We ran PET-OMat-S (machine-learned potential) on Zr2Ge (space group I4/mmm, no. 139) and found that its shear modulus (VRH average) is 54.09 GPa, its VRH-averaged elastic modulus E is 139.6 GPa, its elastic modulus C11 is 156.7 GPa, its elastic modulus C12 is 125.0 GPa, its elastic modulus C13 is 45.68 GPa and its elastic modulus C33 is 254.9 GPa.
We ran rev-vdW-DF2 on InGaAl2Se6 (space group Cm, no. 8) and found that its shear modulus (VRH average) is 14.23 GPa, its VRH-averaged elastic modulus E is 37.53 GPa, its highest phonon frequency at q = 0 for the cell used in the calculation is 385.2 cm⁻¹, its ΔE_mix vs. Cmc21 InAlSe3 and Cmc21 GaAlSe3 is 3.888 meV/atom and its VRH Poisson's ratio is 0.318.
We ran PBEsol on AgBi2S3F (space group P21/m, no. 11) and found that its shear modulus (VRH average) is 14.46 GPa, its VRH-averaged elastic modulus E is 39.67 GPa, its VRH Poisson's ratio is 0.372, its longitudinal wave velocity of the polycrystalline aggregate is 3.116 km s⁻¹ and its transverse elastic wave velocity in the polycrystal is 1.408 km s⁻¹.
When Ti4AgC3 (space group P63/mmc, no. 194) is calculated with SevenNet-l3i5 (machine-learned potential), the shear modulus (VRH average) is 83.70 GPa, the VRH-averaged elastic modulus E is 214.0 GPa, the elastic modulus C11 is 321.7 GPa, the elastic modulus C12 is 112.4 GPa, the elastic modulus C13 is 91.43 GPa and the elastic modulus C33 is 234.3 GPa.
When Cd3Se2Te (space group I-4m2) is calculated with PET-OMat-S (machine-learned potential), the shear modulus (VRH average) is 14.61 GPa, the VRH-averaged elastic modulus E is 39.18 GPa, the VRH Poisson's ratio is 0.341, the longitudinal wave velocity of the polycrystalline aggregate is 3.349 km s⁻¹, the transverse elastic wave velocity in the polycrystal is 1.646 km s⁻¹ and the Debye temperature Θ_D from the average sound velocity is 173.4 K.
When YTa3N6 (space group P21/m, no. 11) is calculated with PBEsol, the shear modulus (VRH average) is 118.7 GPa, the VRH-averaged elastic modulus E is 309.1 GPa and the VRH Poisson's ratio is 0.301.
We ran PET-OMat-S (machine-learned potential) on Ti5CuAl4 (space group P4/mmm) and found that its shear modulus (VRH average) is 55.01 GPa, its VRH-averaged elastic modulus E is 141.6 GPa, its elastic modulus C11 is 165.3 GPa, its elastic modulus C12 is 73.08 GPa, its elastic modulus C13 is 94.84 GPa and its elastic modulus C33 is 143.2 GPa.
When Ag2Pt3Cu3 (space group R-3m) is calculated with EAM (force field), the shear modulus (VRH average) is 55.19 GPa, the VRH-averaged elastic modulus E is 149.9 GPa, the elastic modulus C11 is 276.1 GPa, the elastic modulus C12 is 144.4 GPa, the elastic modulus C13 is 116.7 GPa and the elastic modulus C33 is 281.1 GPa.
When Ti6TaMoCu4 (space group I4/mmm, no. 139) is calculated with EAM (force field) (remark: doubtful: it relaxed to a cell whose proportions differ from the given one's by over 8%), the shear modulus (VRH average) is 46.55 GPa, the VRH-averaged elastic modulus E is 124.4 GPa, the highest phonon frequency at q = 0 for the cell used in the calculation is 275.9 cm⁻¹, the VRH Poisson's ratio is 0.336, the longitudinal wave velocity of the polycrystalline aggregate is 5.099 km s⁻¹ and the transverse elastic wave velocity in the polycrystal is 2.532 km s⁻¹.
We ran PET-OMat-S (machine-learned potential) on NiOsAl4B4 (space group P4/m, no. 83) and found that its shear modulus (VRH average) is 119.0 GPa, its VRH-averaged elastic modulus E is 298.8 GPa, its highest phonon frequency at q = 0 for the cell used in the calculation is 817.0 cm⁻¹, its ΔE_mix vs. P4/mbm NiAl2B2 and P4/mbm OsAl2B2 is 2.464 meV/atom, its VRH Poisson's ratio is 0.255 and its longitudinal wave velocity of the polycrystalline aggregate is 7.448 km s⁻¹.
When Sc6AsP2Sb2Bi (space group C2/m, no. 12) is calculated with PET-MAD-S 1.6 (machine-learned potential), the shear modulus (VRH average) is 52.42 GPa, the VRH-averaged elastic modulus E is 128.7 GPa, the highest phonon frequency at q = 0 for the cell used in the calculation is 296.3 cm⁻¹, the ΔE_mix vs. C2/m Sc6As3Sb2Bi and C2/m Sc6P3Sb2Bi is 2.094 meV/atom, the VRH Poisson's ratio is 0.228 and the longitudinal wave velocity of the polycrystalline aggregate is 5.301 km s⁻¹.
When Cs2Te3 (space group Immm) is calculated with PET-MAD-S 1.6 (machine-learned potential), the shear modulus (VRH average) is 8.65 GPa, the VRH-averaged elastic modulus E is 21.98 GPa, the VRH Poisson's ratio is 0.270, the longitudinal wave velocity of the polycrystalline aggregate is 2.366 km s⁻¹, the transverse elastic wave velocity in the polycrystal is 1.328 km s⁻¹ and the Debye temperature Θ_D from the average sound velocity is 124.7 K.
When Y2VAsO8 (space group I-4m2, no. 119) is calculated with LDA, the shear modulus (VRH average) is 55.89 GPa, the VRH-averaged elastic modulus E is 149.4 GPa, the highest phonon frequency at q = 0 for the cell used in the calculation is 924.4 cm⁻¹, the ΔE_mix vs. I41/amd YVO4 and I41/amd YAsO4 is -0.021 meV/atom, the VRH Poisson's ratio is 0.337 and the longitudinal wave velocity of the polycrystalline aggregate is 6.946 km s⁻¹.
We ran PBEsol on RbKCuAs (space group Ama2, no. 40) and found that its shear modulus (VRH average) is 9.04 GPa, its VRH-averaged elastic modulus E is 23.77 GPa, its VRH Poisson's ratio is 0.315, its longitudinal wave velocity of the polycrystalline aggregate is 2.966 km s⁻¹, its transverse elastic wave velocity in the polycrystal is 1.542 km s⁻¹ and its Debye temperature Θ_D from the average sound velocity is 167.8 K.
We ran PET-OMAD-S (machine-learned potential) on Ta3NbS8 (space group Immm, no. 71) (remark: doubtful: the cell is unstable against strain in DFT) and found that its shear modulus (VRH average) is 47.08 GPa, its VRH-averaged elastic modulus E is 124.6 GPa, its VRH Poisson's ratio is 0.324, its longitudinal wave velocity of the polycrystalline aggregate is 5.344 km s⁻¹, its transverse elastic wave velocity in the polycrystal is 2.729 km s⁻¹ and its Debye temperature Θ_D from the average sound velocity is 338.0 K.
We ran PET-OMat-S (machine-learned potential) on CsRbK2Pt2Te4 (space group C2, no. 5) and found that its shear modulus (VRH average) is 7.80 GPa, its VRH-averaged elastic modulus E is 20.82 GPa, its highest phonon frequency at q = 0 for the cell used in the calculation is 171.6 cm⁻¹, its ΔE_mix vs. Imm2 RbKPtTe2 and Imm2 CsKPtTe2 is 0.871 meV/atom, its VRH Poisson's ratio is 0.334 and its longitudinal wave velocity of the polycrystalline aggregate is 2.384 km s⁻¹.
When Br4I3Cl (space group Imm2) is calculated with rev-vdW-DF2, the shear modulus (VRH average) is 6.15 GPa, the VRH-averaged elastic modulus E is 15.77 GPa, the highest phonon frequency at q = 0 for the cell used in the calculation is 203.9 cm⁻¹, the ΔE_mix vs. Cmcm BrCl and Cmcm BrI is -9.036 meV/atom and the VRH Poisson's ratio is 0.281.
When Ga2PbBr6 (space group R3) is calculated with LDA, the shear modulus (VRH average) is 8.42 GPa, the VRH-averaged elastic modulus E is 22.34 GPa, the elastic modulus C11 is 35.87 GPa, the elastic modulus C12 is 14.86 GPa, the elastic modulus C13 is 13.76 GPa and the elastic modulus C33 is 35.71 GPa.
We ran PET-MAD-S 1.6 (machine-learned potential) on rocksalt mercury polonide and found that its shear modulus (VRH average) is 16.68 GPa, its VRH-averaged elastic modulus E is 44.43 GPa, its elastic modulus C11 is 67.64 GPa, its elastic modulus C12 is 32.08 GPa, its elastic modulus C44 is 15.99 GPa and its VRH Poisson's ratio is 0.331.
When Sb4STe5 (space group Cm, no. 8) is calculated with SevenNet-0+D3(BJ) (machine-learned potential), the shear modulus (VRH average) is 11.28 GPa, the VRH-averaged elastic modulus E is 31.00 GPa and the VRH Poisson's ratio is 0.375.
We ran SevenNet-0+D3(BJ) (machine-learned potential) on Ga2AlAs2Sb (space group Imm2, no. 44) and found that its shear modulus (VRH average) is 21.07 GPa, its VRH-averaged elastic modulus E is 56.44 GPa, its VRH Poisson's ratio is 0.339, its longitudinal wave velocity of the polycrystalline aggregate is 4.197 km s⁻¹, its transverse elastic wave velocity in the polycrystal is 2.070 km s⁻¹ and its Debye temperature Θ_D from the average sound velocity is 237.7 K.
We ran PET-OMAD-S (machine-learned potential) on Sn2GeTe2Se2 (space group C2/m, no. 12) and found that its shear modulus (VRH average) is 16.34 GPa, its VRH-averaged elastic modulus E is 43.68 GPa, its highest phonon frequency at q = 0 for the cell used in the calculation is 167.1 cm⁻¹, its ΔE_mix vs. C2/m Sn2GeTe4 and C2/m Sn2GeSe4 is 12.07 meV/atom, its VRH Poisson's ratio is 0.337 and its longitudinal wave velocity of the polycrystalline aggregate is 3.255 km s⁻¹.
We ran PET-MAD-S 1.6 (machine-learned potential) on Y2Pd6Si (space group R-3m, no. 166) and found that its shear modulus (VRH average) is 41.57 GPa, its VRH-averaged elastic modulus E is 113.1 GPa, its elastic modulus C11 is 188.7 GPa, its elastic modulus C12 is 95.37 GPa, its elastic modulus C13 is 114.4 GPa and its elastic modulus C33 is 193.1 GPa.
We ran PET-OMat-S (machine-learned potential) on Zr4Co4AlGa (space group C2/m) and found that its shear modulus (VRH average) is 42.01 GPa, its VRH-averaged elastic modulus E is 114.7 GPa, its highest phonon frequency at q = 0 for the cell used in the calculation is 360.8 cm⁻¹, its ΔE_mix vs. Immm Zr2Co2Al and Immm Zr2Co2Ga is -0.304 meV/atom, its VRH Poisson's ratio is 0.365 and its longitudinal wave velocity of the polycrystalline aggregate is 5.225 km s⁻¹.